Simulation summary

We ran rev-vdW-DF2 on the (100) surface of avogadrite (KBF4) in Pnma (8.6 Å film) and found that its electron affinity is 1.4 eV.
We ran r²SCAN on the (100) surface of SrCaCr2O8 in I-4m2 (11.1 Å film) and found that its electron affinity is 4.9 eV.
We ran SG4 on a (11-20)-oriented As2 Mg1 Sn2 surface in R-3m, rhombohedral (6.1 Å film) and found that its electron affinity is 3.8 eV.
We ran rev-vdW-DF2 on a two-dimensional (2D) nanosheet of Bi1 S1 Sb1 Te2 in Cm, monoclinic (1 layer) (remark: doubtful) and found that its electron affinity is 4.3 eV.
When a (100)-oriented Be1 Na1 P1 surface in P4/nmm, tetragonal (13.1 Å film) is calculated with rMGGAC, the electron affinity is 1.8 eV.
When a two-dimensional (2D) nanosheet of As1 Bi1 Se3 in R3m, rhombohedral (2 layers) is calculated with optB88-vdW (remark: doubtful), the electron affinity is 5.3 eV.
We ran HISS+SOC on a (11-20)-oriented Au1 Cu1 Ga2 O4 surface in P-6m2, hexagonal (4.5 Å film) and found that its electron affinity is 3.4 eV.
When the (001) surface of BiInS3 in Pnma (13.0 Å film) is calculated with SG4, the electron affinity is 4.0 eV.
We ran r²SCAN on a (100)-oriented Ca2 O4 Sn1 surface in Pbam, orthorhombic (8.6 Å film) and found that its electron affinity is 3.7 eV.
We ran GGA-PBEsol on Se(I) in a sheet of Ca1 I2 (1 in 24) and found that its electron affinity is 6.0 eV.
We ran GGA-PBEsol on a (010)-oriented In1 Sb3 Se6 surface in P2_1/m, monoclinic (8.2 Å film) and found that its electron affinity is 4.1 eV.
When a two-dimensional (2D) nanosheet of Br1 O1 Sc1 in Pmmn, orthorhombic (2 layers) is calculated with HSEsol, the electron affinity is 3.4 eV.
We ran HSE on a (11-20)-oriented Ac1 Bi2 Li3 surface in P-3m1, trigonal (4.8 Å film) and found that its electron affinity is 2.7 eV.
When the (100) surface of Zn2SnSiAs4 in I-42m (8.5 Å film) is calculated with HSE, the electron affinity is 4.7 eV.
We ran r2SCAN+D4 on a (11-20)-oriented O1 Sr1 Te1 Zn1 surface in P6_3mc, hexagonal (8.3 Å film) and found that its electron affinity is 1.9 eV.
When a (11-20)-oriented F6 Ta1 Tl1 surface in R-3m, rhombohedral (7.8 Å film) is calculated with HSE, the electron affinity is 3.1 eV.